First-principles data

I5KRb4 (I4/mmm, #139), (100) surface plane, 10.2 Å film by GGA-PBEsol -> ionization energy 5.3 eV
Ag2HgS3SeSi (Cm, #8), (010) surface plane, 3.9 Å film by SCAN+rVV10 -> ionization energy 5.8 eV